Calculated properties

crystal & space group & case & theory & remark & result \\
\hline
Al4NiCo2Ru & P4/mmm, no. 123 & biaxially strained by +1.2% in the (100) plane & DFT (PBEsol) & - & DOS within ~0.2 eV of EF 0.475 states/eV per atom; largest atomic spin magnetic moment 0.125 Bohr magnetons; elastic strain energy 3.271 meV per atom; ⟨σ∥⟩ (tension positive) 3.689 GPa \\
PdNiLi2Cs2Se4 & Pmm2, no. 25 & - & r2SCAN meta-GGA & - & density 4.233 g/cc; mean nearest-neighbour (NN) spacing 2.675 Å; unit-cell parameter a 3.692 Å; cell length b 8.175 Å; unit-cell parameter c 9.887 Å; mean first-shell distance ⟨R⟩ for the Li site 3.288 Å \\
PNO2F6 & C2/m, no. 12 & at 2 GPa & rev-vdW-DF2 & - & V/N 11 Å³ per atom \\
IrVCaGe2 & I-4m2, no. 119 & - & DFT (PBEsol) & - & DOS within ~0.2 eV of EF 0.795 states/eV per atom; spin polarization near the Fermi level 58.26 %; largest atomic spin magnetic moment 0.676 Bohr magnetons; magnetocrystalline anisotropy energy (positive for an easy axis) 0.082 meV per atom; magnetocrystalline anisotropy energy per unit volume (positive values favor an easy axis) 0.749 MJ/m³; orbital magnetic moment of the most magnetic element 0.030 Bohr magnetons \\
K2Se5 & C2/m, no. 12 & - & r2SCAN meta-GGA & - & density 3.844 g/cc; mean nearest-neighbour (NN) spacing 2.690 Å; unit-cell parameter a 10.53 Å; cell length b 8.328 Å; unit-cell parameter c 5.166 Å; cell angle beta (conventional cell) 115.6 deg \\
Bi2NiCu4Ag & Pm, no. 6 & - & SCAN & - & DOS within ~0.2 eV of EF 0.378 states/eV per atom \\
PdMn2Cr & Fm-3m, no. 225 & - & r2SCAN meta-GGA & doubtful: the cell is unstable against strain in DFT & speed of sound (longitudinal, polycrystalline) 4.792 km/s; S-wave velocity of the polycrystalline material 2.352 km/s; elastic-constant Debye temperature TD 315.0 K \\
PdTi5 & P4/mmm, no. 123 & ε_[001] = -0.8%, uniaxial & EAM (force field) & - & V/N 17 Å³ per atom \\